amorphous SiOCN with 11% H (modelled as Si40O40N18C10H14), reaction Si-O + HF → Si-F + H-O of one molecule with one Si-O bond, at one 1.65 Å bond picked for a low transition state, with the attacked Si bonded to 1 O, 2 N and 1 C, and the leaving O to 2 Si at an angle of 121° to the bond, with the molecule beside it, before it reacts | r2SCAN+rVV10 (remark: the glass is a bond-switching model) | distance between the attacked Si and the leaving O: 1.65 Å | d(Si–F) between the attacked atom and the F from the molecule: 3.53 Å | d(F_molecule–H_transferred): 0.96 Å | distance between the leaving-group oxygen and the transferring hydrogen: 3.37 Å
methylated silica glass (SiCOH) with equal numbers of methyl groups and Si atoms (simulation cell Si22C22O33H66), reaction Si-O + H2O → Si-OH + H-O of one molecule with one Si-O bond, in the product state for one 1.62 Å bond selected for its low-energy transition state, attacked Si coordinated to 3 O and 1 C, leaving O to 2 Si at 152° to that bond | r2SCAN+rVV10 (remark: the glass is a bond-switching model) | distance between the attacked Si and the leaving O: 3.33 Å | d(Si–O) between the attacked atom and the O from the molecule: 1.65 Å | d(O_molecule–H_transferred): 1.67 Å | distance between the leaving-group oxygen and the transferring hydrogen: 0.98 Å
OSG (SiCOH) with two methyl groups per three Si atoms (modeled as Si27C18O45H54), reaction Si-O + HF → Si-F + H-O of one molecule with one Si-O bond, single typical site, bond length 1.61 Å, target Si coordination: 4 O, leaving O coordination: 2 Si, bond angle at O: 145°, evaluated for the reaction product | r2SCAN+rVV10 (remark: the glass is a bond-switching model) | distance between the attacked Si and the leaving O: 3.43 Å | d(Si–F) between the attacked atom and the F from the molecule: 1.59 Å | d(F_molecule–H_transferred): 2.62 Å | distance between the leaving-group oxygen and the transferring hydrogen: 0.97 Å
glassy Zn2SiO4, reaction Si-O + HF → Si-F + H-O of one molecule with one Si-O bond, at one 1.65 Å bond picked as typical, with the attacked Si bonded to 4 O, and the leaving O to 1 Si and 2 Zn at angles of 117° and 134° to the bond, in the product | r2SCAN+rVV10 (remark: a learned potential made the glass; other bonds change too) | distance between the attacked Si and the leaving O: 3.29 Å | d(Si–F) between the attacked atom and the F from the molecule: 1.65 Å | d(F_molecule–H_transferred): 1.98 Å | distance between the leaving-group oxygen and the transferring hydrogen: 0.97 Å